Computed values

According to ωB97M-V//ωB97X-D3(BJ), gaseous MnCl(CO)3 (name: tricarbonylchloromanganese) has a Mn 3d AO contribution to the excess-electron MO (optimized anion) of 62 %, a C 2p AO contribution to the excess-electron MO (optimized anion) of 14 %, a C 2s AO contribution to the excess-electron MO (optimized anion) of 8 %, an O 2p AO contribution to the excess-electron MO (optimized anion) of 6 %, a Cl 3p AO contribution to the excess-electron MO (optimized anion) of 5 % and a fraction of the relaxed anion's excess-electron orbital outside the occupied free-atom shells of 4 %.